{"formula": "AuPd2Ta", "sg": "Fmmm, No. 69", "xc": "BEEF-vdW", "density of states N(E) averaged over approximately E_F ± 0.4 eV [states/eV per atom]": 0.635}
{"formula": "Au2Cu2Ni5", "sg": "Immm, No. 71", "xc": "MACE-MPA-0 (machine-learned potential)", "incompressibility [GPa]": 157}